Crystal  Symmetry  System  Method  Remark  Result
3R-CuLaO2  -  biaxially strained by -0.8% in the (10-10) plane  GGA-PBEsol  doubtful  hole mass (harmonic mean over directions) 1.903 m_e
ScHI2  R3m, rhombohedral  +1.5% shear deformation between [1-100] and [0001]  M11-L  -  hole mass (harmonic mean over directions) 1.208 m_e
IFCl2  P-1  -  LDA  doubtful  hole mass (harmonic mean over directions) 6.136 m_e
Bi2Sb2S3Te3  P2/m  -  r2SCAN+D3(BJ)  doubtful: the gap is so narrow that the bands may be inverted  hole mass (harmonic mean over directions) 0.167 m_e
Y2Si2Se7  C2/m, monoclinic  -  GGA-PBEsol  -  hole mass (harmonic mean over directions) 0.410 m_e; shear modulus (Hill average) 17.00 GPa; Young's modulus (Hill average) 44.68 GPa; Poisson's ratio (Hill average) 0.314; longitudinal speed of sound in a polycrystal 3.804 km/s
PbHg2Te3  Cmc21, orthorhombic  -  r²SCAN  -  hole mass (harmonic mean over directions) 0.552 m_e
C2H6Zn  P21/c, monoclinic  -  r2SCAN+D3(BJ)  doubtful  hole mass (harmonic mean over directions) 2.454 m_e
HgBaNaSb  F-43m, cubic  -  r²SCAN  doubtful  hole mass (harmonic mean over directions) 1.002 m_e
Bi2NiRuTi2  I-42d, tetragonal  biaxially strained by +0.8% in the (001) plane  r2SCAN+SOC  -  hole mass (harmonic mean over directions) 0.692 m_e; energy relative to the unstrained cell 1.643 meV/atom; mean in-plane stress, positive in tension 1.691 GPa
neon (Ne)  Im-3m, cubic  -  PBEsol+D3(BJ)  doubtful  hole mass (harmonic mean over directions) 7.407 m_e
C4H6N4O3S2  P-1, triclinic  at a pressure of 1 GPa  r2SCAN+D3(BJ)  doubtful  hole mass (harmonic mean over directions) 5.296 m_e
Be2Cd3S5  Imm2, orthorhombic  -  LDA  -  hole mass (harmonic mean over directions) 0.421 m_e
CBr4N2S3  Pna21, orthorhombic  at a pressure of 2 GPa  r2SCAN+D3(BJ)  doubtful  hole mass (harmonic mean over directions) 2.292 m_e
In4Al3N7  R3m  on the lattice of Sc4Al3N7  GGA-PBEsol  -  hole mass (harmonic mean over directions) 0.646 m_e
CsGeN  P4/nmm  -  r2SCAN+SOC  -  hole mass (harmonic mean over directions) 2.296 m_e
C12H10CuN12  P-1, triclinic  -  r2SCAN+D3(BJ)  -  hole mass (harmonic mean over directions) 3.404 m_e; largest spin moment on one atom 0.679 μB